Calculated properties

K4NaAt5 [R-3m, no. 166], Te_{At} (site 2 of 3), 1 in 15 by HSEsol => calculated widest band gap in the vicinity of the Fermi level 1.879 eV, calculated energy of the lowest unoccupied state relative to the highest occupied state 1.167 eV, cell spin magnetic moment 1 Bohr magnetons, maximum spin magnetic moment on a single atom 0.558 Bohr magnetons
A15 Nb3Pt, Zn_{Pt}, 1 in 8 by r2SCAN => substitution energy E_sub 1.31 eV
Ca5Pd2Ge [Fmmm, no. 69], Ca_{Pd}[0] (site 2 of 2), 32-atom cell, from the pure elements by r²SCAN+SOC (remark: doubtful: it includes the strain energy of another functional's geometry) => defect formation enthalpy ΔH_f 3.57 eV
Mn2AsSb (11-20) [P-6m2, no. 187], 5.6 Å film by PBEsol+DMFT => largest long-lived d-shell local moment in the paramagnetic state 3.740 Bohr magnetons, largest unscreened (instantaneous) d-shell local moment 3.854 Bohr magnetons
InS [Pnnm], Te substituting for In, 6.25% Te by r2SCAN => lattice constant a 4.612 Å, b-axis lattice constant 10.72 Å, lattice parameter c 4.058 Å, avg. dopant–NN distance (4 neighbors) 2.829 Å, change in cell volume per atom 0.862 %
Y2CuS2Te2O14 [P-1] by HISS => calculated energy of the lowest unoccupied state relative to the highest occupied state 5.191 eV, maximum spin magnetic moment on a single atom 0.798 Bohr magnetons
Sn3GeCSi7 [Cm, no. 8] by PBEsol => electronic density of states near the Fermi level (within about 0.4 eV) 0.140 states/eV per atom
LaNiGe3 [I4mm], (100) surface, 4.4 Å film by HSE06 => electronic density of states near the Fermi level (within about 0.2 eV) 0.361 states/eV per atom
SnPt11Al4 [P4/mmm, no. 123], middle pair by HSE06 => electronic density of states near the Fermi level (within about 0.4 eV) 0.192 states/eV per atom
BaAg4Zn4 [I4/m, no. 87] by r²SCAN+SOC (remark: doubtful: it includes the strain energy of another functional's geometry) => E_f -0.12 eV per atom
B1 titanium(IV) carbide, Cu_{Ti}, 1 in 16 by HSE06 => electronic density of states near the Fermi level (within about 0.4 eV) 0.143 states/eV per atom
Pt2Au, thin (0001)-oriented layer, about 14 Å thick ({111} on the underlying cubic axes) by LDA => calculated bandgap 0.00 eV
Ir2Al3 [P-3m1], neutral Al vacancy (6-fold site), 45-atom cell, Al-rich by PBEsol => defect formation enthalpy ΔH_f 3.22 eV
La3PtTe2 (1 0 0) [I4/mmm, no. 139], 6.7 Å film by rev-vdW-DF2 => electronic density of states near the Fermi level (within about 0.2 eV) 0.805 states/eV per atom
YBiO3 [R-3, no. 148] by PBEsol => E_f -2.42 eV per atom
UCoP2 [P4/nmm] by HSE03 => calculated bandgap 0.00 eV
BSi2P [I-42d, no. 122] by PET-OMat-S+D3(BJ) (machine-learned potential) => compression modulus 123 GPa
C4A3 (Ca4Al6O13) [I-43m, no. 217], Nb_{Ca}, 1 in 8 by PBEsol => calculated widest band gap in the vicinity of the Fermi level 3.068 eV, calculated energy of the lowest unoccupied state relative to the highest occupied state 0.353 eV
Li6CuB4O10 [P1], neutral O vacancy (site 8 of 10), 42-atom cell by rMGGAC => cell spin magnetic moment 2 Bohr magnetons, maximum spin magnetic moment on a single atom 0.710 Bohr magnetons
In2Al4P5Sb [Cm, no. 8], Vac_{Al}[0] (site 2 of 4), 36-atom cell by PBEsol (remark: doubtful: the moment doesn't fit the electron count, so bands are partly filled on this k-mesh) => calculated energy of the lowest unoccupied state relative to the highest occupied state 0.000 eV
Ta4WC2N3 [P3m1, no. 156], Vac_{W}[0], 40-atom cell, from the pure elements by r2SCAN => defect formation enthalpy ΔH_f 5.22 eV
MnGaAlO4 [Cmcm], neutral Ga-on-Mn antisite, 28-atom cell by r2SCAN (remark: not the ground state) => average outward displacement of the defect's nearest neighbors -0.073 Å, maximum host-atom displacement Δr_max 0.081 Å
chromium monogermanide (CrGe), thin (10-10)-oriented layer, about 12 Å thick by PBEsol => electronic density of states near the Fermi level (within about 0.2 eV) 0.975 states/eV per atom
Sc2BiSbTe6 [Cm, no. 8], 2D sheet, 1 layer by HSE06+D3 => calculated bandgap 1.32 eV
ZnCd7S2Se4Te2 [Imm2, no. 44] by Stillinger-Weber (force field) => compression modulus 55 GPa
TaTiSi [P4/mbm, no. 127] by MACE-MPA-0 (machine-learned potential) => Hill-averaged shear modulus G_H 96.28 GPa, Young's modulus E in the Hill approximation 245.0 GPa, C11 315.1 GPa, C12 144.3 GPa, C13 119.0 GPa, C33 240.2 GPa
Ta2NbRu3GeSi2 [Amm2, no. 38] by PET-MAD-S 1.6 (machine-learned potential) (remark: doubtful: the cell and its end members may not have kept one structure) => energy relative to the composition-weighted average of Ta3Ru3GeSi2 and Nb3Ru3GeSi2 in their P-62m forms -0.219 meV atom⁻¹
Ti4CrAlN2 [P-6m2, no. 187] by HISS => calculated bandgap 0.00 eV
MnIr2Co [P4/mmm, no. 123], N_{i}[0], 32-atom cell, from the pure elements by PET-OMat-S (machine-learned potential) => defect formation enthalpy ΔH_f 1.25 eV
FeCoNi4S8 [I-4m2], neutral S vacancy (next to 1 Co and 3 Ni), 28-atom cell by r2SCAN => average outward displacement of the defect's nearest neighbors 0.129 Å, maximum host-atom displacement Δr_max 0.270 Å
Ti4CoCu3 [P4mm], Cd substituting for Cu (next to 2 Co, 6 Cu and 6 Ti), 1 in 12 by PBEsol => electronic density of states near the Fermi level (within about 0.4 eV) 0.876 states/eV per atom
V6RhPd [Pm-3, no. 200], C_{i}[0], 32-atom cell, from the pure elements by r2SCAN (remark: doubtful: two programs disagree under PBEsol) => defect formation enthalpy ΔH_f 1.12 eV